At the r2SCAN level, MgRhCuIn [Pmmm] shows an In 5p electron count per atom (filled states) of 2.6 and an occupied In 5p band center relative to the Fermi level of -3.59 eV.

According to r2SCAN, Sr6HoSc(BO3)6 [R-3] has an O 2p electron count per atom (filled states) of 5.1 and a mean energy of the filled oxygen 2p states measured from the valence band edge of -2.34 eV.

According to r2SCAN+U, Tl4Mn3InF12 [Im-3m] has an In 5s electron count per atom (filled states) of 0.9, a mean energy of the filled indium 5s states measured from the valence band edge of -4.46 eV, an In 5p electron count per atom (filled states) of 0.6, a mean energy of the filled indium 5p states measured from the valence band edge of -7.77 eV, a F 2p electron count per atom (filled states) of 5.6 and a mean energy of the filled fluorine 2p states measured from the valence band edge of -6.44 eV.

At the r2SCAN+rVV10 level, Rb2Sc2Bi2S [I4/mmm] shows a Bi 6p electron count per atom (filled states) of 4.2, an occupied Bi 6p band center relative to the Fermi level of -1.61 eV, a S 3p electron count per atom (filled states) of 4.8 and an occupied S 3p band center relative to the Fermi level of -4.68 eV.

According to r2SCAN, BaPtZn2P [I4mm] has a P 3p electron count per atom (filled states) of 4.5 and an occupied P 3p band center relative to the Fermi level of -3.16 eV.

According to r2SCAN, CsAcGeO4 [P21/m] has a Ge 4s electron count per atom (filled states) of 0.5, a mean energy of the filled germanium 4s states measured from the valence band edge of -5.74 eV, a Ge 4p electron count per atom (filled states) of 1.0, a mean energy of the filled germanium 4p states measured from the valence band edge of -2.98 eV, an O 2p electron count per atom (filled states) of 5.0 and a mean energy of the filled oxygen 2p states measured from the valence band edge of -1.37 eV.

At the r2SCAN level, La2Pd4ZnGa3 [P-4m2] shows a La 5d electron count per atom (filled states) of 2.0, an occupied La 5d band center relative to the Fermi level of -2.44 eV, a La 4f electron count per atom (filled states) of 0.2, an occupied La 4f band center relative to the Fermi level of -1.87 eV, a Pd 4d electron count per atom (filled states) of 9.3 and an occupied Pd 4d band center relative to the Fermi level of -3.41 eV.

At the r2SCAN level, Sc5HfRh4 [P4/mmm] shows a Sc 3d electron count per atom (filled states) of 1.8, an occupied Sc 3d band center relative to the Fermi level of -2.37 eV, a Hf 5d electron count per atom (filled states) of 3.2, an occupied Hf 5d band center relative to the Fermi level of -1.03 eV, a Rh 4d electron count per atom (filled states) of 8.4 and an occupied Rh 4d band center relative to the Fermi level of -2.91 eV.

At the r2SCAN level, Ba2AlSn3 [Cm] shows a Sn 5p electron count per atom (filled states) of 3.2 and an occupied Sn 5p band center relative to the Fermi level of -2.43 eV.

According to r2SCAN, La4MgCo [F-43m] has a La 5d electron count per atom (filled states) of 2.4, an occupied La 5d band center relative to the Fermi level of -1.25 eV, a La 4f electron count per atom (filled states) of 0.1, an occupied La 4f band center relative to the Fermi level of -0.98 eV, a Co 3d electron count per atom (filled states) of 7.9 and an occupied Co 3d band center relative to the Fermi level of -1.44 eV.

At the r2SCAN level, SrLa3Ge8 [P-4m2] shows a Ge 4p electron count per atom (filled states) of 2.8 and an occupied Ge 4p band center relative to the Fermi level of -3.34 eV.

According to r2SCAN+rVV10, C18H16IS8 [P-1] has a C 2p electron count per atom (filled states) of 3.1, a H 1s electron count per atom (filled states) of 0.7, an occupied H 1s band center relative to the Fermi level of -6.90 eV, a S 3p electron count per atom (filled states) of 3.9, an I 5p electron count per atom (filled states) of 5.7 and an occupied I 5p band center relative to the Fermi level of -1.58 eV.